crystal & system & method & remark & result \\
\hline
H loss from cyclo[CH(CH₃)CH₂N(CH₃)₂SiHO]* to the surface, giving cyclo[CH(CH₃)CH₂N(CH₃)₂SiO]* + H*, on Ni(111) & - & harmonic transition-state theory on optB88-vdW//rev-vdW-DF2 & the same calculation in rev-vdW-DF2 missed its lab check on barriers & log10 of the forward rate constant in s⁻¹ (200 °C) 13.0; log10 of the forward rate constant in s⁻¹ (300 °C) 13.1; log10 of the forward rate constant in s⁻¹ (400 °C) 13.1; log10 of the backward rate constant in s⁻¹ (300 °C, per site at unit coverages) 10.1 \\
α-AlF3(01-12) at its fivefold site & reaction Al* + 3 F* + 3 Hacnac(g) → Al vacancy + Al(acnac)3(g) + 3 HF(g) (acnac = 4-iminopent-2-en-2-olate) at a top Al atom (originally bonded to 5 F), 1.92 nm² cell & HSE06-D3(BJ)//r²SCAN+rVV10 & r2SCAN+rVV10 missed its lab check on which materials etch & overall reaction energy per atom removed 4.78 eV \\